| Formula | Symmetry | Case | Theory | Remark | Result |
|---|---|---|---|---|---|
| tetragonal mercury tin nitride (HgSnN₂) | I-42d, tetragonal | - | PBEsol | - | lowest optical phonon at the zone centre (negative if imaginary) 56.62 cm⁻¹ |
| tetragonal Y₂AuIn intermetallic | P4/mmm, tetragonal | - | PBEsol | - | resistivity times mean free path, ρλ (in the basal plane) 18.23 10⁻¹⁶ Ω m²; resistivity times mean free path, ρλ (along c) 12.71 10⁻¹⁶ Ω m²; Poisson's ratio (Hill average) 0.313; longitudinal speed of sound in a polycrystal 3.770 km/s; transverse speed of sound in a polycrystal 1.968 km/s; elastic Debye temperature 227.2 K |
| tetragonal calcium zinc gallium silicide (CaZn₂GaSi) | I-4m2, tetragonal | - | LDA | - | formation energy -0.33 eV per atom |
| rhombohedral Bi₂Ga₂STe₅ | R3m, rhombohedral | - | LDA | doubtful: it includes the strain energy of another functional's geometry | formation energy -0.21 eV per atom |
| tetragonal copper indium manganese selenide (Cu₂InMnSe₄) | I-42m, tetragonal | - | r2SCAN | - | lowest optical phonon at the zone centre (negative if imaginary) 61.75 cm⁻¹ |
| trigonal titanium gold boride (TiAuB) | P-3m1, trigonal | - | PBEsol | - | lowest optical phonon at the zone centre (negative if imaginary) 55.60 cm⁻¹; resistivity from phonons at 300 K (in the basal plane) 33.06 μΩ cm; resistivity from phonons at 300 K (along c) 40.86 μΩ cm; electron-phonon coupling constant λ 0.230; electrons' mean free path at 300 K 7.178 nm |
| rhombohedral perovskite lanthanum aluminate | - | +1.2% uniaxial strain along [1-100] | PET-OMat-S (machine-learned potential) | - | energy relative to the unstrained cell 1.106 meV/atom; uniaxial stress, positive in tension 3.196 GPa |
| tetragonal Zr₂Cu₂Ag₂InAl | P-4m2, tetragonal | - | WC | - | density of states within about 0.2 eV of the Fermi level 0.360 states/eV per atom |
| rhombohedral titanium gallium nitride (TiGaN₂) | R3m, rhombohedral | - | PET-OMat-S (machine-learned potential) | - | bulk modulus 178 GPa |
| trigonal barium hafnium titanium oxide (Ba₃HfTi₂O₉) | P-3m1, trigonal | - | PBEsol | - | lowest optical phonon at the zone centre (negative if imaginary) -55.95 cm⁻¹; mean electronic relative permittivity 5.922; long-wavelength refractive index (mean over directions) 2.433; birefringence (extraordinary less ordinary index) -0.008 |
| Ti2TaAu | Ama2 | on the lattice of Ti2VAu | HSE06 | doubtful: the average over energy may be far from the value at the Fermi level itself, and can even change the other way | density of states within about 0.2 eV of the Fermi level 0.495 states/eV per atom |
| hexagonal GST-147 | - | +1.5% uniaxial strain along [11-20] | LDA | - | calculated smallest direct gap 0.168 eV |